compound & symmetry & case & theory & work function φ [eV] \\
\hline
tetragonal In3La5 & I4/mcm, no. 140 & (101) slab, slab thickness = 13.8 Å & BLYP & 2.14 \\
tetragonal ZnRh5Mo4 & P4/mmm, no. 123 & (101) slab, slab thickness = 10.8 Å & PBEsol & 4.32 \\
tetragonal Zn2CaSr3 & P4/mmm, no. 123 & (110) slab, slab thickness = 8.2 Å & optB88-vdW & 1.44 \\
TiAl & Pmma & (010) surface, 9.7 Å film & r²SCAN & 4.04 \\